HSE06 gives As2Se3 (arsenic triselenide) in C2/m, monoclinic a calculated direct gap Eg^dir of 1.14 eV. In the lab, As2Se3 (phase not stated) shows a smallest direct gap of 2.0 eV (single crystal, 300 K, optical absorption).
r2SCAN gives Ni3ZnAl2 in P-3m1, trigonal a bulk modulus B0 of 173 GPa.
r2SCAN gives Ca5(BO3)3F in Cm an ε(0) of 10.4.
r²SCAN+rVV10 gives the (01-12) surface of delafossite CuRhO2 in R-3m a surface energy σ of 1.39 J m-2.
HSE06 gives Ti2TeO6 in Pbcn an average volume per atom of 11.7 Å3/atom.
vdW-DF-cx predicts that LuSe2 in Immm has a ΔEf of -1.51 eV per atom.
r²SCAN+rVV10 gives LaBe2B3O8 in Cc, monoclinic an average volume per atom of 8.1 Å3/atom.
r²SCANh gives BaLaGaTiO6 in F-43m, cubic a calculated direct gap Eg^dir of 4.48 eV, a calculated Eg (with SOC) of 4.42 eV, a density ρ of 6.71 g cm⁻³ and an energy above the convex hull of competing phases of 38 meV atom⁻¹.
r²SCAN+U predicts that NaFePdO4 in P2/m, monoclinic has an average volume per atom of 12.3 Å3/atom.
r2SCAN predicts that YScTe2S2 in P1, triclinic has a net magnetization of 0.00 μB/atom.
Boltzmann equation in PET-MAD, on a structure that the potential relaxed and DFT didn't gives La2CO5 in Cmcm, orthorhombic (temperature: 300) an average lattice thermal conductivity at 300 K from the Boltzmann transport equation with a machine-learned potential of 3.36 W m-1 K-1, a κL along the highest-κL direction (BTE, MLIP, 300 K) of 3.74 W m-1 K-1, a phonon thermal conductivity κph in the direction where it is lowest, from the Boltzmann equation with an ML potential at 300 K of 3.11 W m-1 K-1, a κph anisotropy ratio (max/min, 300 K, MLFF + BTE) of 1.20, a direction-averaged LTC in the isotopically pure limit at 300 K (MLP-based phonon BTE) of 3.37 W m-1 K-1 and an average phonon linewidth-to-frequency ratio at 300 K from the Boltzmann transport equation with a machine-learned interatomic potential of 5.08 %.
r²SCAN+rVV10 gives the KLiC2 (100) surface in Pnma, orthorhombic (remark: perhaps lowered by a distortion) a surface energy σ of 0.44 J m-2.
HSE06 predicts that NaInTe2 in I-42d has a calculated bandgap energy of 2.12 eV.
r²SCAN+rVV10 gives Hg5SeS4 in P3m1, trigonal a density ρ of 7.65 g cm⁻³, an energy above the convex hull of competing phases of 45 meV atom⁻¹, an atomization energy per atom of 2.07 eV per atom and a D(EF) of 0.01 per eV per atom.
AMSET without the carriers' screening of phonons (r²SCAN's bands fitted to HSE06's, with spin-orbit coupling) predicts that Pb2WO5 in C2/m, monoclinic (temperature: 900, bands: hse06, carriers: electrons, doping: 19) has a μn at 900 K from AMSET of 1 cm²/Vs, an AMSET electron mobility along the second-best axis at 900 K of 1 cm²/Vs, a polar optical phonon (POP) fraction of intrinsic electron scattering at 900 K of 95 %, an inverse electron lifetime due to polar phonons in the impurity-free crystal at 900 K of 1156.4 per ps, an electron drift mobility μ computed using AMSET at a carrier density of 10¹⁹ cm⁻³ and 900 K of 1 cm²/Vs and a σ (AMSET, ne = 10¹⁹ cm⁻³, T = 900 K) of 2 S/cm.
r²SCAN+rVV10 predicts that LuInS2 in R-3m has an elastic shear modulus of 29 GPa and an E of 74 GPa.
Boltzmann equation in r²SCAN, with Mg's mass set to 54.9 predicts that Mg2Mn(CN2)3 in P-3m1 (temperature: 300, mass of: Mg, mass: 54.9) has a mean fractional linewidth ⟨Γ/ω⟩ at T = 300 K from the phonon BTE (r2SCAN, one element assigned a different mass) of 1.80 %, a relative coherence contribution to the lattice thermal conductivity at 300 K (BTE, r2SCAN, one element's mass changed) of 5.00 %, a four-phonon contribution to the total scattering rate of heat-carrying phonons at 300 K with one element's mass modified (BTE, r2SCAN) of 18.0 % and a Λ50 at 300 K (phonon BTE, r2SCAN, mass of one element changed) of 21.1 nm.
r²SCAN+U predicts that SrSmFeO4 in Aem2, orthorhombic has a ΔEf of -2.90 eV per atom.
a learned potential, harmonic, on a structure that the potential relaxed and DFT didn't gives NF3 in I-43m a minimum optical mode frequency at Γ from a machine-learning force field (MLFF, imaginary modes negative) of -48 cm-1, a highest Γ-point phonon frequency without LO-TO splitting (machine-learning potential) of 1057 cm-1, a minimum phonon frequency over cell-doubling q-points with a machine-learned interatomic potential (negative values denote imaginary frequencies) of -42 cm-1, a MLIP minimum phonon frequency ω_min (negative if imaginary, otherwise 0) of -48 cm-1 and a highest phonon frequency from a machine-learned interatomic potential of 1064 cm-1.
HSE06 with spin-orbit coupling predicts that Ge3As2Te6 in Cm, monoclinic has an overall weight of one spin axis in the CB-edge spin texture with the HSE06 hybrid functional of 81 %, a ΔE_valley (VBM, HSE06) of 82 meV and an Eg^dir − Eg (HSE06+SOC) of 0.26 eV.
HSE06, on the structure from r²SCAN predicts that HoTaF8 in Cccm, orthorhombic has an ion-clamped dielectric constant from the HSE06 hybrid functional of 2.00.
r2SCAN predicts that YCo3O6 in C2/m, monoclinic has an average volume per atom of 10.7 Å3/atom.
r2SCAN gives the Ni7Pt (100) surface in Fm-3m, cubic a surface energy σ of 2.43 J m-2.
r2SCAN gives cubic perovskite BaNbO3 in Pm-3m, cubic a polarization contrast in reflectance at 633 nm of 0 points, a mean interband contribution to Im ε between 800 and 2500 nm of 0.2, a ⟨σ_abs⟩/V over the 700–1350 nm band for a small sphere in H₂O of 52.4 μm² per μm³ and a ⟨σ_abs⟩/V over the 400–700 nm band for a small sphere in H₂O of 7.8 μm² per μm³.